amorphous In-Ga-Zn oxide (In:Ga:Zn = 2:1:1), Ga atom (bonded to 5 O at 1.89 to 2.02 Å), defect-free, quenched sample 8 by DFT-r2SCAN (remark: such values missed their lab check; a learned potential made the glass) -> quadrupole coupling C_Q of ⁷¹Ga 16.7 MHz, field-gradient asymmetry η 0.87
a-InGaZnO<sub>4</sub> (cooling rate 3 K/ps), 96 O atoms, undefected host, quenched structure no. 6 by DFT-r2SCAN (remark: such values missed their lab check; a learned potential made the glass) -> mean size of the quadrupole coupling C_Q of ¹⁷O (over all) 3.63 MHz, mean size of the quadrupole coupling C_Q of ¹⁷O (over the 47 bonded to 3 metals) 4.74 MHz, mean size of the quadrupole coupling C_Q of ¹⁷O (over the 49 bonded to 4 metals) 2.57 MHz
InGaZnO<sub>4</sub> (space group R3m) with 4% Ti substitution on the Zn sublattice (4.9×10²⁰ cm⁻³), host crystal with unmixed Ga and Zn layers at its undoped r2SCAN lattice constants, regularly spaced neutral dopants, without spin-orbit effects by LAK on r2SCAN geometries (remark: the same calculation in HSE06 missed its lab check) -> optical effective mass along c (undoped host with as many electrons in rigid bands) 0.426 m_e, optical effective mass perpendicular to c (undoped host with as many electrons in rigid bands) 0.412 m_e
β-silicon nitride (space group P6<sub>3</sub>/m), C at the Si position (CSi), N↑ − N↓ equivalent to 0 μB at q = -2 and 1 μB at q = -3 by DFT-r2SCAN (remark: one charge is never the lowest (negative U); from an extrapolated curve; such values missed their lab check) -> relaxation energy (charge -3, from the geometry of charge -2) 2.62 eV
C (space group Fd-3m), Mg on C's site next to O on C's site, charge +1, spin 3/2, about Cs symmetry, nucleus: C with 4 C at 1.53 to 1.55 Å, 2.33 Å from the atom with the most spin, mean of 2 alike by DFT-HSE06 (remark: the ground state is unsure) -> isotropic ¹³C hyperfine coupling a 13.8 MHz, axial ¹³C hyperfine coupling b (A∥ = a + 2b) 1.85 MHz, net spin on the atom (in its Voronoi cell) 0.043 electrons, net s spin on the atom (in its PAW sphere) 0.006 electrons, net p spin on the atom (in its PAW sphere) 0.025 electrons
germanium (Ge), N–Si complex (NGe–SiGe), at the measured lattice, charge +1, atom: N with 1 Si at 1.91 Å and 3 Ge at 2.18 Å, part of the defect by DFT-r2SCAN -> Bader charge of N (ground state) -1.56 e
a-SiO<sub>2</sub> with OH coverage of 4.1 nm⁻², C atom (in a molecule with no bond to the surface; bonded to 3 H and C; one of 2 alike) of intact adsorbed iPrOH, coverage 0.69 × 10¹⁴ cm⁻² by HSE06 ΔSCF on r2SCAN+rVV10 geometries (remark: not checked against measurements; one small patch, and a learned potential made the glass; the surface is metastable, as it has a lower form) -> core-level C 1s binding-energy shift (relative to C bonded to 3 H and C in gaseous iPrOH, a mean over 2 such atoms) -0.53 eV
a-InZnO (In:Zn = 2:1), Zn atom (bonded to 4 O; 3.46 Å from the defect) at interstitial H (charge -1; as H on metal; nearest metals Zn at 1.7 Å, In at 1.9 Å, Zn at 2.8 Å, Zn at 3.0 Å and Zn at 3.4 Å) by DFT-r2SCAN (remark: such values missed their lab check; a learned potential made the glass; usually not the lowest form at this charge; includes a lasting rearrangement of the glass) -> quadrupole coupling C_Q of ⁶⁷Zn -25.7 MHz, field-gradient asymmetry η 0.14
bare (111)-oriented Ir, band of the antisymmetric Pt-C stretch of CH3 bonded to Pt (2 modes per cell) at the reacting site after the step Pt(MeCp)Me3 → C9H15Pt* + H* (Pt(MeCp)Me3 dissociates at a C-H bond of the ring's methyl), A<sub>cell</sub> = 1.0 nm² by DFT-PBEsol (remark: the product may have lower forms) -> mean length of the stretching bonds 2.043 Å
Si-O bond breaking by H<sub>3</sub>PO<sub>4</sub>(aq) in SiO<sub>2</sub> modeled as a Si(OH)<sub>3</sub>-OSi(OH)<sub>3</sub> cluster, microsolvated with 1 extra H2O, 1 mol·L⁻¹ etchant, associative (via adduct) by ωB97M-V/SMD//B3LYP-D4 (remark: this method missed its lab check) -> electronic energy of the product complex relative to the separated reactants -49.8 kJ/mol
o-phase Hf<sub>0.5</sub>Zr<sub>0.5</sub>O<sub>2</sub>(100) on an amorphous SiO<sub>2</sub> layer, Zr atom (bonded to 6 O at 2.09 to 2.29 Å; 2.1 Å from the defect's centre; 4.1 Å into the orthorhombic Hf0.5Zr0.5O2 from the interface) at an O vacancy (charge 0; 3.0 Å into the orthorhombic Hf0.5Zr0.5O2 from the interface) in a stack by r2SCAN ΔSCF on HSE06 geometries (remark: atoms' shifts narrowly missed their lab check; one small model of the interface; the alloy is an ordered stand-in) -> core-level Zr 3d binding-energy shift (relative to the same atom without the defect) -0.68 eV
In<sub>2</sub>O<sub>3</sub> in the amorphous phase, O atom (bonded to 4 In; 3.85 Å from the defect) at an O vacancy (charge +2; the missing O was bonded to 3 In; nearest metals In at 2.2 Å, In at 2.4 Å, In at 2.6 Å, In at 3.0 Å and In at 3.4 Å) by DFT-r2SCAN (remark: such values missed their lab check; a learned potential made the glass) -> quadrupole coupling C_Q of ¹⁷O -3.48 MHz, field-gradient asymmetry η 0.74
beta-Ga2O3 (space group C2/m), Ca on Ga's site next to interstitial Ga, charge +1, spin 1/2, on the Ga site with 6 O at a mean 2.00 Å, about C1 symmetry by r2SCAN on HSE06 geometries (remark: this charge is never the stable one) -> net spin on all the Ca atoms 0.00 electrons, net spin on all the Ga atoms 0.49 electrons, net spin on all the O atoms 0.51 electrons
gas-phase dissociative ionization e⁻ + MnCp(C2Me2)(CO) → MnCp(C2Me2) + CO⁺ + 2 e⁻, C2Me2: 2-butyne by B2GP-PLYP-D3(BJ)//ωB97X-D3(BJ) (remark: not checked against measurements; a ground state's spin is unsure; spin-contaminated) -> thermochemical threshold energy at 0 K 14.59 eV
Al(CH<sub>3</sub>CH(CH<sub>2</sub>)CH<sub>3</sub>)3I* → Al(CH<sub>3</sub>CH(CH<sub>2</sub>)CH<sub>3</sub>)3* + I* step on Al-terminated ZrAl<sub>3</sub>(110) in the D0₂₃ (tI16) structure by harmonic transition-state theory on optB88-vdW//rev-vdW-DF2 (remark: the same calculation in rev-vdW-DF2 missed its lab check on barriers; an adsorbate has partly split; a reactant or product has no intact minimum) -> log10 of the forward rate constant in s⁻¹ (200 °C) 6.3, log10 of the forward rate constant in s⁻¹ (300 °C) 7.3, log10 of the forward rate constant in s⁻¹ (400 °C) 8.0
c-boron nitride, B-on-N antisite (BN), charge +3, spin 1/2, about C1 symmetry, nucleus: N with 4 B at 1.48 to 1.58 Å, 2.69 Å from the atom with the most spin by DD-PBE0 on HSE06 geometries (remark: this charge is never the stable one) -> isotropic ¹⁴N hyperfine coupling a 4.35 MHz, axial ¹⁴N hyperfine coupling b (A∥ = a + 2b) 2.08 MHz, quadrupole coupling eQVzz/h of ¹⁴N 0.29 MHz, net spin on the atom (in its Voronoi cell) 0.031 electrons
pristine TiN(100), O atom (in OH; bonded to H, and to Ti of the surface) of the adsorbed product of the step H2O → OH* + H* (H2O dissociates at a bond to H), coverage 0.86 × 10¹⁴ cm⁻² by PBEsol ΔSCF on r2SCAN+rVV10 geometries (remark: its lab check passed, but had no case like this; the product may have lower forms) -> core-level O 1s binding energy (from the Fermi level, calibrated to one measured line) 530.66 eV
amorphous In-Ga-Zn oxide (In:Ga:Zn = 1:1:2), O atom (neighbours Zn at 1.87 Å (which has 3 O), Zn at 1.94 Å (4 O), Zn at 1.94 Å (5 O); 3.26 Å from the defect) at an O vacancy holding one H (charge -1; as H on metal; the missing O was bonded to 2 In and 2 Zn; nearest metals Zn at 1.7 Å, Zn at 2.0 Å, In at 2.1 Å, In at 2.1 Å and In at 3.1 Å) by DFT-r2SCAN (remark: such values missed their lab check; a learned potential made the glass; it may ionize in a larger cell; metals trap two of the electrons, and in HSE06 such forms are almost never as stable as charge +1) -> quadrupole coupling C_Q of ¹⁷O 4.07 MHz, field-gradient asymmetry η 0.28
indium phosphide (InP), V<sub>In</sub>-mediated Be<sub>In</sub> diffusion, path: the lowest for long-range travel, charge -4 by DFT-PBEsol (remark: the pair may not be bound) -> migration barrier 2.08 eV
monoclinic zirconia (space group P2<sub>1</sub>/c), F–Y complex (FO–YZr), charge +1, spin 1/2, on the O site with 3 Zr at a mean 2.09 Å, about C1 symmetry, nucleus: O with 2 Zr at 2.16 to 2.18 Å and 1 Y at 2.40 Å, with the most spin by DD-PBE0 on HSE06 geometries -> isotropic ¹⁷O hyperfine coupling a -39.9 MHz, axial ¹⁷O hyperfine coupling b (A∥ = a + 2b) -115 MHz, quadrupole coupling eQVzz/h of ¹⁷O -13.9 MHz, net spin on the atom (in its Voronoi cell) 0.776 electrons
the aqueous cleavage of the Si-N bond of SiF3-N(SiH3)2 (a cluster model of silicon nitride) by HF2⁻, 2 further explicit waters, etchant at 1 mol/L, an alternative to the lowest path found, associative path by ωB97M-V/SMD//B3LYP-D4 (remark: this method missed its lab check; ωB97M-V's Si-N barriers are far below those from measured etch rates) -> Gibbs energy barrier at 25 °C (largest rise from the reactants or any minimum reached first) 39.2 kJ/mol
CdF2(111), reaction Cd(NMe2)* + F* + Ga(NMe2)3(g) → Cd(NMe2)2* + GaF(NMe2)2(g) at a top Cd atom (originally bonded to 7 F), 1.50 nm² cell by RPBE//r2SCAN+rVV10 (remark: not checked against measurements; a state may be metastable) -> reaction energy of the ligand's uptake 0.70 eV
a 5-atom Mg cluster on Si(111), with one CH3 on each top Si atom, lowest form found, unreacted with the surface by rev-vdW-DF2 (remark: the same calculation in r2SCAN+rVV10 missed its lab check; a larger cell may hold a lower, longer shape) -> binding energy per atom against isolated adatoms (positive if bound) 0.24 eV, energy to detach one atom as an isolated adatom 0.27 eV, energy per atom relative to the bulk metal 1.01 eV, binding energy per atom against free atoms (positive if bound) 0.36 eV, energy to split into adsorbed clusters of 3 and 2 atoms 0.76 eV
ferroelectric o-phase (Pca21) Hf<sub>0.5</sub>Zr<sub>0.5</sub>O<sub>2</sub> (001) layer between two grounded Mo (110) contacts, 10-cation-layer monodomain ordered-alloy film, abrupt interfaces, body-centered cubic molybdenum strained to match, cubic fluorite as the polarization reference by PBEsol on r2SCAN+rVV10 geometries (remark: not checked against measurements) -> out-of-plane electric field in the film (negative if it opposes the polarization) -0.5 MV/cm
rhenium adatom on copper (100) by transition-state theory on RPBE with r2SCAN+rVV10's prefactor (remark: the same calculation in r2SCAN+rVV10 missed its lab check on barriers; functionals disagree on its spin; the prefactor is assumed, and may be tenfold off) -> rate per path of exchange with a surface atom (25 °C) 24000 s⁻¹, rate per path of exchange with a surface atom (100 °C) 990000 s⁻¹, rate per path of exchange with a surface atom (250 °C) 6.7e+07 s⁻¹, rate per path of exchange with a surface atom (400 °C) 6.9e+08 s⁻¹
θ-alumina, interstitial H (H<sub>i</sub>), N↑ − N↓ equivalent to 1 μB at q = 0 and 0 μB at q = -1 by DD-r2SCAN (remark: one charge is never the lowest (negative U); such values missed their lab check) -> relaxation energy (charge 0, from the geometry of charge -1) 2.35 eV, Huang Rhys factor (charge 0, from the geometry of charge -1) 29, effective phonon energy (charge 0, along the 0/-1 configuration coordinate) 77 meV, relaxation energy (charge -1, from the geometry of charge 0) 2.97 eV, Huang Rhys factor (charge -1, from the geometry of charge 0) 32, effective phonon energy (charge -1, along the 0/-1 configuration coordinate) 90 meV
o-hafnium oxide (space group Pca2<sub>1</sub>), Sc–H complex (Sc<sub>Hf</sub>–H<sub>i</sub>), charge -1, spin 1/2, about C1 symmetry, nucleus: Sc with 7 O at 2.11 to 2.31 Å and 1 H at 2.39 Å, part of the defect, 2.39 Å from the atom with the most spin by PBEsol on HSE06 geometries (remark: this charge is never the stable one; the electron may be partly the host's own) -> net spin on the atom (in its Voronoi cell) 0.006 electrons
4H-silicon carbide (space group P6<sub>3</sub>mc), Na at the C position (NaC), 4H, hexagonal C site, q=+2, 1 unpaired e⁻, Na displaced into a vacancy–interstitial pair-like geometry by DFT-r2SCAN -> displacement of Na from the lattice site 1.20 Å
a-GaZnO (Ga:Zn = 1:1), O atom (neighbours Zn at 1.98 Å (which has 4 O), Zn at 1.98 Å (4 O), Zn at 2.01 Å (4 O), Zn at 2.03 Å (4 O); 2.69 Å from the defect) at an O vacancy (charge +2; the missing O was bonded to 1 Ga and 2 Zn; nearest metals Zn at 1.9 Å, Ga at 2.4 Å, Zn at 2.4 Å, Ga at 2.7 Å and Zn at 2.8 Å), spectrum broadened by 1 eV, photon energies calibrated using the experimental ZnO peak by r2SCAN with a full core hole (remark: not checked against measurements; a learned potential made the glass) -> peak cross-section of the O K-edge absorption (1st of 3 peaks) 1.23 Mb, peak cross-section of the O K-edge absorption (2nd of 3 peaks) 0.64 Mb, peak cross-section of the O K-edge absorption (3rd of 3 peaks) 0.49 Mb
SiH<sub>4</sub>/CoSi<sub>2</sub>(111) (Si-terminated) with 2.7 Cp/nm² preadsorbed, lateral cell area: 1.49 nm² by r2SCAN+rVV10//rev-vdW-DF2 (remark: the same calculation in rev-vdW-DF2 missed its lab check on clean surfaces; the search may have missed a lower arrangement of the layer) -> adsorption energy (negative if bound) -0.24 eV
reaction Ru(CH2CHCHCH2)(PhEt)* + O* → Ru(PhEt)* + CH2CHCHCH2O* on Ru(0001), PhEt: ethylbenzene by RPBE//rev-vdW-DF2 (remark: this method puts whole depositions too far uphill; a bond is so stretched that an adsorbate may be little more than its pieces) -> reaction energy (each species adsorbed separately) -0.12 eV
(110) facet of ZnF<sub>2</sub>, reaction Zn(N2H4)* + N2H4(g) → Zn(N2H4)2* at a top Zn atom (originally bonded to 5 F), A = 1.65 nm² per surface cell by RPBE//r2SCAN+rVV10 (remark: not checked against measurements; a state may be metastable) -> reaction energy of the ligand's uptake -0.22 eV